DFT results

At the RPBE level, a Si dangling bond (backed by two Ge and one O) near the interface of HfO2/SiO2 on Si0.75Ge0.25(001) strained to Si (0.4 Å into the Si0.75Ge0.25 from interface 4, the lower (001) face of Si0.75Ge0.25 against SiO2, total charge 0, reaction: Si-H + H2O → Si-OH + H2) (remark: one path at one site in one model; the products have a lower arrangement; not checked against measurements) shows a final-state energy relative to the isolated neutral passivated site and gas-phase H2O of 0.24 eV.
According to RPBE, a Si-centred dangling bond with O₂Si back-bonds near the interface of SiO2 grown on Si(110) (1.4 Å into the amorphous SiO2 from interface 1, total charge 0, reaction: Si-H + H2O → Si-OH + H2) (remark: one path at one site in one model; the products have a lower arrangement; not checked against measurements) has a final-state energy relative to the isolated neutral passivated site and gas-phase H2O of 0.38 eV.
At the RPBE level, a C dangling bond on a top-layer C_Si antisite back-bonded to three C atoms near the polar-face SiO2/4H-SiC interface (model 4) (0.9 Å into the 4H-SiC from interface 1, the Si face, (0001), of 4H-SiC against SiO2, total charge 0, reaction: C-H + H2O → C-OH + H2) (remark: one path at one site in one model; the products have a lower arrangement; not checked against measurements) shows a final-state energy relative to the isolated neutral passivated site and gas-phase H2O of 3.72 eV.
At the HISS level, a Si dangling bond (backed by two N and one O) near the interface of Si4O5N2 on Si(001) (4.1 Å into the amorphous Si4O5N2 from interface 1, total charge 0, reaction: Si-F + H2O → Si-OH + HF) (remark: one path at one site in one model; an end point may not be fully relaxed; the products have a lower arrangement; not checked against measurements) shows a final-state energy relative to the isolated neutral passivated site and gas-phase H2O of 0.81 eV.